DFT results

## Ca₄BiNTe [Cmcm], electrons in the conduction band
HSE06 with spin–orbit coupling results
Seebeck coefficient at 300 K (doping 1e+18 per cm³): -358 μV/K
Seebeck coefficient at 300 K (doping 1e+19 per cm³): -172 μV/K
Seebeck coefficient at 300 K (doping 1e+20 per cm³): -51 μV/K

## X2-scandium oxyorthosilicate, electrons in the conduction band
r²SCAN with spin–orbit coupling results
Seebeck coefficient at 300 K (doping 1e+18 per cm³): -687 μV/K
Seebeck coefficient at 300 K (doping 1e+19 per cm³): -489 μV/K
Seebeck coefficient at 300 K (doping 1e+20 per cm³): -290 μV/K
Seebeck coefficient at 300 K (doping 1e+21 per cm³): -92 μV/K